| formula | space group | method | result |
|---|---|---|---|
| Pb4SnS5 | C2/m | PBEsol | Voigt–Reuss–Hill shear modulus 33.19 GPa; Hill-averaged Young's modulus 83.94 GPa; ν (Hill average) 0.264; polycrystalline longitudinal sound velocity 3.776 km s⁻¹; speed of sound (shear waves, polycrystal) 2.137 km s⁻¹; θ_D from elastic constants 241.0 K |
| Pb₇CdTe₈ | Pmmm | PBEsol | Voigt–Reuss–Hill shear modulus 23.89 GPa; Hill-averaged Young's modulus 61.00 GPa; ν (Hill average) 0.277; polycrystalline longitudinal sound velocity 3.069 km s⁻¹; speed of sound (shear waves, polycrystal) 1.705 km s⁻¹ |
| Mo3W3Pt2 | R32 | SevenNet-l3i5 (machine-learned potential) | Voigt–Reuss–Hill shear modulus 66.32 GPa; Hill-averaged Young's modulus 183.7 GPa; elastic tensor component C11 351.7 GPa; elastic tensor component C12 201.5 GPa; elastic tensor component C13 242.4 GPa; elastic tensor component C33 318.7 GPa |
| YLuV₂O₈ | I4̄ | SevenNet-0 (machine-learned potential) | Voigt–Reuss–Hill shear modulus 52.66 GPa; Hill-averaged Young's modulus 140.7 GPa; elastic tensor component C11 232.1 GPa; elastic tensor component C12 115.0 GPa; elastic tensor component C13 98.60 GPa; elastic tensor component C33 203.2 GPa |
| Ca2STe | R-3m | r²SCAN | Voigt–Reuss–Hill shear modulus 33.04 GPa; Hill-averaged Young's modulus 80.87 GPa; elastic tensor component C11 89.58 GPa; elastic tensor component C12 25.78 GPa; elastic tensor component C13 30.89 GPa |
| Sr₂CdO₃ | P3̄m1 | r²SCAN | Voigt–Reuss–Hill shear modulus 47.21 GPa; Hill-averaged Young's modulus 123.6 GPa; elastic tensor component C11 172.7 GPa; elastic tensor component C12 84.29 GPa; elastic tensor component C13 70.80 GPa |
| Ti2TaNi | P4/mmm | PET-OMat-S (machine-learned potential) | Voigt–Reuss–Hill shear modulus 50.97 GPa; Hill-averaged Young's modulus 137.4 GPa; elastic tensor component C11 223.5 GPa; elastic tensor component C12 98.65 GPa; elastic tensor component C13 132.5 GPa; elastic tensor component C33 177.6 GPa |
| ordered CdSn₀.₅Si₀.₅As₂ | I4̄2m | MACE-MPA-0 (machine-learned potential) | Voigt–Reuss–Hill shear modulus 16.41 GPa; Hill-averaged Young's modulus 44.68 GPa; elastic tensor component C11 63.62 GPa; elastic tensor component C12 42.27 GPa; elastic tensor component C13 49.89 GPa; elastic tensor component C33 81.72 GPa |
| Ta2Mn | I4/mcm | MACE-MPA-0 (machine-learned potential) | Voigt–Reuss–Hill shear modulus 56.93 GPa; Hill-averaged Young's modulus 159.3 GPa; elastic tensor component C11 353.6 GPa; elastic tensor component C12 221.6 GPa; elastic tensor component C13 219.8 GPa; elastic tensor component C33 334.2 GPa |
| In₂BSb₃ | P3m1 | PBEsol | Voigt–Reuss–Hill shear modulus 20.55 GPa; Hill-averaged Young's modulus 54.28 GPa; elastic tensor component C11 70.15 GPa; elastic tensor component C12 37.78 GPa; elastic tensor component C13 33.42 GPa; elastic tensor component C33 111.5 GPa |
| Cu₂HgSiSeTe₃ | Cm | PET-OMAD-S (machine-learned potential) | Voigt–Reuss–Hill shear modulus 20.14 GPa; Hill-averaged Young's modulus 53.89 GPa; ν (Hill average) 0.338; polycrystalline longitudinal sound velocity 3.555 km s⁻¹; speed of sound (shear waves, polycrystal) 1.758 km s⁻¹; θ_D from elastic constants 198.2 K |
| V₄TiC₄ | I4/m | GFN1-xTB (tight binding) | Voigt–Reuss–Hill shear modulus 91.06 GPa; Hill-averaged Young's modulus 236.5 GPa; elastic tensor component C11 335.5 GPa; elastic tensor component C12 130.8 GPa; elastic tensor component C13 119.0 GPa; elastic tensor component C33 355.1 GPa |
| Ag₃As₁₁ | Cm | PBEsol | Voigt–Reuss–Hill shear modulus 21.00 GPa; Hill-averaged Young's modulus 54.61 GPa; ν (Hill average) 0.300; polycrystalline longitudinal sound velocity 3.610 km s⁻¹; speed of sound (shear waves, polycrystal) 1.929 km s⁻¹ |
| Sn₆S₅Se | P3̄m1 | PBEsol | Voigt–Reuss–Hill shear modulus 32.95 GPa; Hill-averaged Young's modulus 83.70 GPa; elastic tensor component C11 103.5 GPa; elastic tensor component C12 31.54 GPa; elastic tensor component C13 47.62 GPa; elastic tensor component C33 85.60 GPa |
| Ga₂SnS | I4̄2d | LDA | Voigt–Reuss–Hill shear modulus 29.34 GPa; Hill-averaged Young's modulus 75.10 GPa; elastic tensor component C11 80.98 GPa; elastic tensor component C12 47.93 GPa; elastic tensor component C13 42.67 GPa; elastic tensor component C33 83.50 GPa |
| ordered Mg₀.₂₅Zn₀.₇₅S₀.₅Te₀.₅ | R3m | PET-OMAD-S+D3(BJ) (machine-learned potential) | Voigt–Reuss–Hill shear modulus 18.16 GPa; Hill-averaged Young's modulus 49.31 GPa; elastic tensor component C11 89.80 GPa; elastic tensor component C12 40.67 GPa; elastic tensor component C13 36.48 GPa; elastic tensor component C33 115.5 GPa |
| Sr₃Lu₄O₉ | R3 | SevenNet-0 (machine-learned potential) | Voigt–Reuss–Hill shear modulus 53.06 GPa; Hill-averaged Young's modulus 138.2 GPa; elastic tensor component C11 205.2 GPa; elastic tensor component C12 95.21 GPa; elastic tensor component C13 57.63 GPa; elastic tensor component C33 218.2 GPa |
| Ca₃MgAsSe₂Cl | Immm | PET-OMAD-S (machine-learned potential) | Voigt–Reuss–Hill shear modulus 29.84 GPa; Hill-averaged Young's modulus 74.12 GPa; max. Γ phonon freq. (computed cell) 235.9 cm^-1; Ca₄AsSe₂Cl–Mg₄AsSe₂Cl mixing energy (I4/mmm endmembers as reference) 28.55 meV/atom; ν (Hill average) 0.242; polycrystalline longitudinal sound velocity 4.952 km s⁻¹ |
| BeCaSnSiP₄ | I4̄ | PBEsol | Voigt–Reuss–Hill shear modulus 6.24 GPa; Hill-averaged Young's modulus 18.15 GPa; elastic tensor component C11 76.40 GPa; elastic tensor component C12 55.99 GPa; elastic tensor component C13 59.60 GPa |
| PbCd₂SSe₂ | P3m1 | LDA | Voigt–Reuss–Hill shear modulus 32.90 GPa; Hill-averaged Young's modulus 85.81 GPa; elastic tensor component C11 115.0 GPa; elastic tensor component C12 50.49 GPa; elastic tensor component C13 54.89 GPa; elastic tensor component C33 106.7 GPa |
| TiNi₂Si | P6₃/mmc | PET-OMat-S (machine-learned potential) | Voigt–Reuss–Hill shear modulus 94.69 GPa; Hill-averaged Young's modulus 242.8 GPa; elastic tensor component C11 335.5 GPa; elastic tensor component C12 142.8 GPa; elastic tensor component C13 103.2 GPa; elastic tensor component C33 306.8 GPa |
| In2Al5As4P3 | R3m | PET-OMat-S (machine-learned potential) | Voigt–Reuss–Hill shear modulus 36.94 GPa; Hill-averaged Young's modulus 93.37 GPa; elastic tensor component C11 120.5 GPa; elastic tensor component C12 41.33 GPa; elastic tensor component C13 33.98 GPa; elastic tensor component C33 133.5 GPa |
| KCu₃O₂ | P2 | PBEsol | Voigt–Reuss–Hill shear modulus 10.90 GPa; Hill-averaged Young's modulus 30.46 GPa; ν (Hill average) 0.397; polycrystalline longitudinal sound velocity 3.691 km s⁻¹; speed of sound (shear waves, polycrystal) 1.523 km s⁻¹ |
| CaZrIr2 | P4/mmm | SevenNet-l3i5 (machine-learned potential) | Voigt–Reuss–Hill shear modulus 37.28 GPa; Hill-averaged Young's modulus 99.13 GPa; elastic tensor component C11 166.4 GPa; elastic tensor component C12 75.83 GPa; elastic tensor component C13 60.58 GPa; elastic tensor component C33 149.9 GPa |